formula, symmetry, case, functional, result
low quartz (silicon dioxide), -, "Si-site Hf neighboring Si-site C, charge +1, C1 symmetry, atom: the defect's C, with 3 O as neighbours", r²SCAN, "ωE (stiffest axis, all other atoms clamped) 1355 1/cm; second-highest vibrational wavenumber from the single-atom partial Hessian (all other atoms frozen) 1262 1/cm; lowest vibrational wavenumber from the single-atom partial Hessian (all other atoms frozen) 723 1/cm"
β-silicon nitride, -, "Si-site C neighboring Si-site Al, charge 0, C1 symmetry, atom: the defect's C, with 3 N as neighbours", r²SCAN, "ωE (stiffest axis, all other atoms clamped) 1123 1/cm; second-highest vibrational wavenumber from the single-atom partial Hessian (all other atoms frozen) 1041 1/cm; lowest vibrational wavenumber from the single-atom partial Hessian (all other atoms frozen) 624 1/cm"
monoclinic HfO2, P21/c, "C on O's site next to Si on Hf's site, charge -2, at a 4-fold site of O, C1 symmetry, atom: the defect's Si, with 3 O and 1 C as neighbours", r²SCAN, "ωE (stiffest axis, all other atoms clamped) 578 1/cm; second-highest vibrational wavenumber from the single-atom partial Hessian (all other atoms frozen) 541 1/cm; lowest vibrational wavenumber from the single-atom partial Hessian (all other atoms frozen) 436 1/cm"
diamond cubic silicon, Fd-3m, "N on a lattice site, charge -1, C3v symmetry, atom: the defect's N, with 3 Si as neighbours", r²SCAN, "ωE (stiffest axis, all other atoms clamped) 621 1/cm; second-highest vibrational wavenumber from the single-atom partial Hessian (all other atoms frozen) 611 1/cm; lowest vibrational wavenumber from the single-atom partial Hessian (all other atoms frozen) 283 1/cm"
α-aluminum oxide, R-3c, "O-site N, charge +2, C1 symmetry, atom: the defect's N, with 1 O and 3 Al as neighbours", RPBE at r²SCAN's lattice, "ωE (stiffest axis, all other atoms clamped) 690 1/cm"
4H-silicon carbide, -, "H interstitial neighboring C-site S, 4H polytype, charge +1, Cs symmetry, atom: the defect's H, with 3 Si as neighbours", r²SCAN, "ωE (stiffest axis, all other atoms clamped) 2150 1/cm; second-highest vibrational wavenumber from the single-atom partial Hessian (all other atoms frozen) 1402 1/cm; lowest vibrational wavenumber from the single-atom partial Hessian (all other atoms frozen) 1289 1/cm"